## Si substituting for Cu at the coincidence interface of Al-terminated θ-CuAl2(001) with Ta-terminated WC-type TaN(0001), one solute atom per 1.08 nm², matched at 3:15 surface cells, rotated by 15°, TaN strained by 0.1% and -3.7%
r2SCAN results
remark: not checked against measurements; an idealized interface, with no sites tried inside the TaN
segregation energy at the most stable site, relative to a substitutional site in bulk CuAl$_2$ (negative = favorable segregation): -0.35 eV